Calculated properties

[r2SCAN+rVV10] cesium lithium neptunium selenide Cs2Li2NpSe4 in C2/m, monoclinic: largest magnetic moment from the spin density integrated over an atomic sphere = 3.06 μB
[r2SCAN] intermetallic MgAl2 in P6_3/mmc, hexagonal: absorption cross section per unit volume of a small sphere in water from 400 to 700 nm = 5.0 μm²/μm³, absorption cross section per unit volume of a small sphere in water from 700 to 1350 nm = 1.2 μm²/μm³
[r2SCAN] intermetallic Pd4Cu2Au3 in C2/m, monoclinic: absorption cross section per unit volume of a small sphere in water from 400 to 700 nm = 20 μm²/μm³, absorption cross section per unit volume of a small sphere in water from 700 to 1350 nm = 4.4 μm²/μm³
[r2SCAN] MoZn5 in Cmmm: C44 = 84.0 GPa, C55 = 88.4 GPa, C66 = 82.3 GPa